DFT results

NbWSSe3 (P3m1), +2% biaxial strain in the (0001) plane; PBE+D3(BJ); N(E) within ~0.2 eV of E_F 0.503 states/eV per atom; ΔE vs. the undeformed cell 10.28 meV/atom; ⟨σ_∥⟩ (tension positive) 4.193 GPa
hexagonal LaPt5 (No. 191), +5.4% [1-100]/[11-20] shear strain; WC (remark: doubtful); N(E) within ~0.2 eV of E_F 0.719 states/eV per atom
Mo2W3 (C2/m), on the lattice of Nb2W3; GGA-PBE; N(E) within ~0.2 eV of E_F 0.507 states/eV per atom
orthorhombic SnHgSeTe (No. 25), uniaxial [001] strain of -2%; WC; N(E) within ~0.2 eV of E_F 0.211 states/eV per atom; mean Fermi speed 6.689 10⁵ m/s